Task: estimate the PBEsol+D3(BJ) result for Ca3CSe (space group Pm-3m).
Answer: K0 51 GPa

Task: estimate the LDA result for a two-dimensional structure of Ga2BiSb3Te9 (at the lattice parameters of InGa2Sb3Te9) (remark: doubtful).
Answer: ionization potential 5.1 eV

Task: estimate the GGA-PBEsol result for La2FeCoO6 (space group P-1).
Answer: atomic volume 11 Å3/atom

Q: What does GGA-PBE give for InGaN2 (space group P4/mmm)?
A: The atomic volume is 12 Å3/atom.